DFT results

According to r2SCAN meta-GGA, IrNb on amorphous HfO2 (remark: a learned potential made the glass) has a work function of the separated electrode of 3.87 eV and an ideal work of separation with unrelaxed surfaces of 3.32 J m-2.
According to r2SCAN meta-GGA, a Ba₃Be electrode on HfO₂ (remark: a learned potential made the glass) has a work function of the separated electrode of 2.33 eV.
According to r2SCAN meta-GGA, a Sr₃Mn electrode on HfO₂ (remark: a learned potential made the glass) has a work function of the separated electrode of 2.68 eV.
At the r2SCAN meta-GGA level, a Mg electrode on HfSiO₄ (remark: a learned potential made the glass) shows a work function of the separated electrode of 3.52 eV.